Simulation summary

GaAlS3 (space group C2/m) / SevenNet-0 (machine-learned potential) / VRH shear modulus G: 31.72 GPa / Young's modulus E in the Hill approximation: 83.08 GPa
Mg₃O₄Zn (space group No. 65) / DFT (PBE) / VRH shear modulus G: 98.60 GPa / Young's modulus E in the Hill approximation: 244.1 GPa
Sc4AlN5 (space group R-3m) / PET-MAD-S 1.6 (machine-learned potential) / VRH shear modulus G: 164.4 GPa / Young's modulus E in the Hill approximation: 391.1 GPa / elastic stiffness coefficient c11: 436.0 GPa / elastic stiffness coefficient c12: 109.6 GPa / elastic stiffness coefficient c13: 84.68 GPa / elastic stiffness coefficient c33: 461.9 GPa
CSi (space group No. 44) / SevenNet-0 (machine-learned potential) / VRH shear modulus G: 88.07 GPa / Young's modulus E in the Hill approximation: 220.6 GPa / isotropic Poisson ratio (VRH): 0.252 / polycrystalline longitudinal sound velocity: 9.156 km s⁻¹ / vt (polycrystal): 5.270 km s⁻¹ / Debye temperature (elastic): 795.8 K; vs measured: CSi (3C, F-43m): Debye temperature 1200 K; CSi (phase not stated): Young's modulus 450 GPa (ceramic, 298 K), longitudinal speed of sound 12000 m/s (ceramic, sintered), transverse speed of sound 7.43 km/s (ultrasonic); CSi (α (mainly 6H), P63mc): Poisson's ratio 0.16 (ceramic, hot-pressed, Al-based sintering aid, ultrasonic wave speeds); CSi (α, P63mc): shear modulus 200 GPa
HfN₃TaTi (space group No. 164) / PET-OMAD-S (machine-learned potential) / VRH shear modulus G: 136.0 GPa / Young's modulus E in the Hill approximation: 350.6 GPa / elastic stiffness coefficient c11: 441.1 GPa / elastic stiffness coefficient c12: 158.9 GPa / elastic stiffness coefficient c13: 225.2 GPa / elastic stiffness coefficient c33: 389.9 GPa
CsGeI3 (space group R3m) / DFT (PBEsol) / VRH shear modulus G: 10.38 GPa / Young's modulus E in the Hill approximation: 25.90 GPa / elastic stiffness coefficient c11: 33.93 GPa / elastic stiffness coefficient c12: 10.41 GPa / elastic stiffness coefficient c13: 10.78 GPa
GeSi (space group No. 164) / PET-MAD-S 1.6 (machine-learned potential) / VRH shear modulus G: 49.93 GPa / Young's modulus E in the Hill approximation: 123.2 GPa / elastic stiffness coefficient c11: 148.6 GPa / elastic stiffness coefficient c12: 49.77 GPa / elastic stiffness coefficient c13: 30.27 GPa / elastic stiffness coefficient c33: 174.6 GPa
Ga3SbAs2 (space group P3m1) / DFT-LDA / VRH shear modulus G: 37.78 GPa / Young's modulus E in the Hill approximation: 95.19 GPa / elastic stiffness coefficient c11: 120.0 GPa / elastic stiffness coefficient c12: 43.00 GPa / elastic stiffness coefficient c13: 33.16 GPa / elastic stiffness coefficient c33: 136.0 GPa